Computed values

r2SCAN ΔSCF gives a vacancy of O next to a vacancy of O in InGaZnO4 (space group P2/m) (Ga and Zn ordered in rows, charge 0, on the O site with 2 Ga at 1.88 to 2.15 Å and 2 Zn at 1.97 Å, atom: Ga with 3 O at 1.90 to 1.95 Å, 1.6 Å from the defect) (remark: such values missed their lab check, which had only other elements) a core-level Ga 2p binding-energy shift (relative to the perfect crystal) of -0.36 eV, an initial-state part of the Ga 2p shift (relative to the perfect crystal) of 0.26 eV and a final-state (screening) part of the Ga 2p shift (relative to the perfect crystal) of -0.62 eV.